DFT results

## elementary step RuCl2(CO)3* → RuCl2(CO)2* + CO* on Ru(0001) at an H precoverage of 9.8 nm⁻², 1.02 nm² cell
RPBE//rev-vdW-DF2 results
activation energy from the adsorbed reactant: 0.12 eV
transition-state level on the energy profile, with the gas-phase reactant as zero: -1.36 eV
ΔETS relative to the clean surface (gas-phase reference for both): 1.14 eV

## reaction MoCpN(CO)2* → MoCpN(CO)* + CO* on Mo(110)
RPBE//rev-vdW-DF2 results
activation energy from the adsorbed reactant: 0.98 eV